DFT results

compound & system & method & remark & Gibbs energy of the product complex relative to the separated reactants (25 °C) [kJ/mol] \\
\hline
the aqueous cleavage of the Si-Si bond of Si(SiH3)2F-SiH3 (a cluster model of silicon) by water (helped by H3PO4) & 3 further explicit waters, etchant at 1 mol/L, associative path & PBE0-D3(BJ)/SMD//B3LYP-D4 & this method missed its lab check & -44.4 \\